{"formula": "HfPtGe", "sg": "Pnma", "xc": "DFT-HSE06", "volume per atom [Å³ per atom]": 16.8}
{"formula": "Ag2Al", "sg": "I4/mmm", "xc": "DFT (LDA)", "density of states within about 0.2 eV of the Fermi energy [states/eV per atom]": 0.213, "mean Fermi velocity ⟨v_F⟩ [10⁵ m/s]": 12.13}
{"formula": "Zr3N", "sg": "P6_322", "xc": "DFT-r2SCAN", "elastic stiffness c44 [GPa]": 65.52, "VRH Poisson's ratio": 0.298, "longitudinal sound velocity v_l (polycrystalline) [km s⁻¹]": 5.934, "transverse wave speed c_T in a polycrystalline solid [km s⁻¹]": 3.182, "Θ_D (elastic) [K]": 401.4}
{"formula": "Ga3SbAs2", "sg": "I-4m2", "xc": "PBEsol+D3", "remark": "without LO-TO splitting", "highest phonon wavenumber at q = 0 (without LO–TO splitting) [cm-1]": 259}
{"formula": "AuLaZn2Te4", "sg": "P2/m", "xc": "DFT-r2SCAN", "crystal density [g cm⁻³]": 7.266, "mean NN distance [Å]": 2.749, "unit cell dimension a [Å]": 7.178, "length of lattice vector b [Å]": 4.389, "c-axis lattice parameter [Å]": 7.386, "lattice angle β of the conventional cell [degrees]": 106.4}
{"formula": "ordered Mg0.4Hg0.4Zn0.2Te", "sg": "I-4m2", "case": "+2% biaxial strain in the (001) plane", "xc": "vdW-DF-C09", "computed smallest direct gap [eV]": 0.640}
{"formula": "ordered MoIn0.5Ga0.5O4", "sg": "Imm2", "case": "at 7.5 GPa", "xc": "MN15-L", "density of states within about 0.4 eV of the Fermi energy [states/eV per atom]": 0.191, "spin polarization near E_F [%]": 99.27, "highest spin magnetic moment among all atomic sites [Bohr magnetons]": 1.412}
{"formula": "In3Cs3P2", "sg": "R-3m", "xc": "SCAN+rVV10", "remark": "doubtful: the average over energy may be far from the value at the Fermi level itself, and can even change the other way", "density of states within about 0.2 eV of the Fermi energy [states/eV per atom]": 1.127}
{"formula": "SmAgS2", "sg": "R-3m", "xc": "MACE-MPA-0 (machine-learned potential)", "volume per atom [Å³ per atom]": 22.3}
{"formula": "CeK2F6", "sg": "P-62m", "xc": "DFT-r2SCAN", "bulk modulus K [GPa]": 51}
{"formula": "ordered Sn0.5Ge0.5O2", "sg": "Cmmm", "case": "+1.2% biaxial strain in the (100) plane", "xc": "DFT-HSE06", "computed bandgap energy [eV]": 2.71}
{"formula": "InAu3", "sg": "I4/mmm", "xc": "DFT-PBEsol", "density of states within about 0.2 eV of the Fermi energy [states/eV per atom]": 0.305, "mean Fermi velocity ⟨v_F⟩ [10⁵ m/s]": 10.80}